Simulation summary

formula  symmetry  system  theory  remark  substitutional energy [eV]
Mg2BiVO6  Cmcm  S substituting for O (4-fold site), 1 in 24  DFT-PBEsol  -  3.19
LaCoIn$_5$  #123  substitutional manganese on the cobalt site (Mn$_{Co}$), 1 of 4 replaced  SevenNet-0 (machine-learned potential)  -  0.25
Rh7In  Fm-3m  Cd substituting for In, 1 in 4  r2SCAN+SOC  doubtful: it includes the strain energy of another functional's geometry  0.92
Nb$_2$AsP  #5  substitutional tantalum on the niobium site (Ta$_{Nb}$) (site 5 of 5), 1 of 16 replaced  hybrid DFT (HSE06)  doubtful: it includes the strain energy of another functional's geometry  0.21